Computed values

Compound & Space group & System & Method & Remark & Result \\
\hline
C54 TiSi2(001) under a thin melt-quenched Ru layer & - & layer of 30 atoms per nm², mean of 2 samples, 157 Å² surface cell, with a the shortest axis and c the longest & LAK + Boltzmann transport & the same calculation in r2SCAN missed its lab check on pure metals; a learned potential made the layer; the bare face reconstructs in this cell; so thin a layer can crystallize, which makes the result depend on the cell & diffuse scattering fraction 1 - p (0 for specular scattering) 0.620; surface-scattering contribution to the resistivity–thickness product per surface, thick-film limit, averaged over current directions 10.15 μΩ cm nm; excess resistivity × film thickness per surface, thick-film limit, for current flow along [100] 10.85 μΩ cm nm; excess resistivity × film thickness per surface, thick-film limit, for current flow along [010] 9.45 μΩ cm nm \\
amorphous SiO2 with 4.1 OH per nm² & - & reaction Mo(cht)(CO)3 → Mo(cht)(CO)2* + CO (Mo(cht)(CO)3 = tricarbonyl(cycloheptatriene)molybdenum) at a full inhibitor layer of butylphosphonic acid (bound by BuPO3H2 + OH* → PC4H10O3* + H2O; 3.4 per nm²), less one molecule per cell,, 1.45 nm² cell & r²SCAN+rVV10 & not checked against measurements; a spectator ligand has slipped on or left its metal; one patch of a glass that a learned potential made; the slab has a lower form & reaction energy before product desorption, relative to the separated reactants 1.36 eV; energy of the separated products relative to the separated reactants 1.52 eV \\
SiClCH3 adsorbed on Ni(111) & - & - & r²SCAN+rVV10//rev-vdW-DF2 & the same calculation in rev-vdW-DF2 missed its lab check & energy of formation from CH$_{4}$(g), SiH$_{4}$(g), HCl(g) and H$_{2}$(g) -2.16 eV \\
HF$_{2}$⁻-induced splitting of VO(OH)$_{2}$-OVO(OH)$_{2}$ (V$_{2}$O$_{5}$ model cluster) at its V–O bond under aqueous conditions & - & 3 additional explicit water molecules, 1 M etchant, pathway in which the metal first binds the incoming group & ωB97M-V/C-PCM//B3LYP-D4 & this method missed its lab check; includes the metal's uptake of water; the metal may hold too few waters; forms with a further bridge, which can be much lower, were left out & G(reactant complex) − G(separated reactants) at 25 °C 17.7 kJ/mol; Gibbs energy of activation for TS1 measured from the separated reactants (V-F formation and H transfer, 25 °C) 52.1 kJ/mol; free energy of intermediate 1 (bond not yet cleaved, new ligand other than water bound to the metal) at 25 °C with respect to the separated reactants -2.0 kJ/mol; Gibbs energy change from the separated reactants to transition state 2 (formation of the V–F bond accompanied by hydrogen transfer) at 25 °C 16.1 kJ/mol; G(INT2) − G(separated reactants) at 25 °C (bond intact, new non-aqua ligand on the metal) 15.1 kJ/mol; ΔG(TS3, V–O cleavage) vs. separated reactants at 25 °C 19.4 kJ/mol \\
the reaction CH3C(C)CH3* → CH3C(C)CH2* + H* on Mo/N-terminated β-Mo2N(001) & - & - & RPBE//rev-vdW-DF2 & - & forward barrier E$_{a}$,fwd, referenced to the adsorbed reactant 0.90 eV \\
isolated neutral He–Mn diatomic system & - & head-on impact, CM-frame energies, lowest electronic state obtained & scalar-relativistic PBE0 & not checked against measurements & minimum interatomic separation R$_{min}$ in a collision at 1 eV 1.831 Å; minimum interatomic separation R$_{min}$ in a collision at 3 eV 1.389 Å; minimum interatomic separation R$_{min}$ in a collision at 10 eV 1.052 Å; minimum interatomic separation R$_{min}$ in a collision at 30 eV 0.793 Å; minimum interatomic separation R$_{min}$ in a collision at 100 eV 0.540 Å; minimum interatomic separation R$_{min}$ in a collision at 300 eV 0.3652 Å \\
substitutional W on one S site with an adjacent S vacancy on the opposite side of free-standing monolayer 2H-WS$_{2}$ & - & - & HSE06 & such values missed their lab check & acceptor ionization energy (1-/0) 2.03 eV; (1-/0) defect level below the bottom of the conduction band 0.33 eV; ε(0/-1) − E$_{vac}$ -4.08 eV \\
the gas-phase ion-pair formation e⁻ + CH2NHMe → CH2=NH⁺ + CH3⁻ + e⁻ & - & parent molecule: methylaminomethyl radical & PBE0-D3(BJ)//ωB97X-D3(BJ) & not checked against measurements & thermochemical threshold E$_{th}$(0 K) 10.82 eV \\
wurtzite GaN & P63mc & N on Ga's site, charge +3, spin 1/2, about Cs symmetry, nucleus: N with 3 Ga at 1.92 to 1.95 Å, with the most spin & HSE06 & - & nitrogen-14 hyperfine interaction tensor eigenvalue closest to zero -7.00 MHz; intermediate-magnitude principal value of the ¹⁴N hyperfine tensor -7.11 MHz; A(¹⁴N) principal value (largest in magnitude) 110 MHz; part of the ¹⁴N hyperfine constant a$_{iso}$ due to core-electron spin polarization -39.6 MHz \\
amorphous oxide with a metal composition of In:Ga:Zn = 1:3:2 & - & In atom (neighbours O at 2.07, 2.07, 2.12, 2.18 and 2.21 Å; nearest metal Zn at 3.03 Å; 4.06 Å from the defect) at an O vacancy (charge +1; the missing O was bonded to 2 In, 1 Ga and 1 Zn; nearest metals In at 1.7 Å, Ga at 1.8 Å, Zn at 2.6 Å, In at 2.6 Å and Ga at 3.7 Å) & HSE06 on r²SCAN geometries & not checked against measurements; a learned potential made the glass; this method's Ga and In couplings were 30 to 70% too small in two measured radicals; the isotropic part lacks core polarization; this form is never the stable one in HSE06 & ¹¹⁵In hyperfine tensor average (A$_{xx}$ + A$_{yy}$ + A$_{zz}$)/3 -20.1 MHz; smallest-magnitude principal value of the ¹¹⁵In hyperfine tensor -19.7 MHz; principal ¹¹⁵In hyperfine coupling constant of intermediate magnitude -20.2 MHz; strongest principal hyperfine coupling to the indium-115 nucleus -20.5 MHz \\
non-crystalline ZrF$_{4}$ & - & reaction Zr(acac)* + F* + Hacac(g) → Zr(acac)2* + HF(g) at a top Zr atom (originally bonded to 6 F), 1.39 nm² surface cell & r²SCAN+rVV10 & not checked against measurements; a state may be metastable; crowded by its periodic images; one site of one small amorphous model & ligand-uptake reaction energy -0.54 eV \\
amorphous ternary oxide containing indium and zinc in a mole ratio of 2 to 1 & - & In atom (bonded to 6 O; 3.80 Å from the defect) at an O vacancy (charge +2; the missing O was bonded to 4 In; nearest metals In at 2.0 Å, In at 2.1 Å, In at 2.3 Å, In at 2.6 Å and In at 3.4 Å) & r2SCAN & not checked against measurements; a learned potential made the glass; without the cell's charged background, about 0.2 eV higher per unit of positive charge; with the core hole its sign may differ & In 1s binding energy shift in the initial-state approximation, relative to the In mean in the pristine film -0.17 eV; initial-state In 1s core-level binding energy shift relative to the same atom in the defect-free structure 0.23 eV \\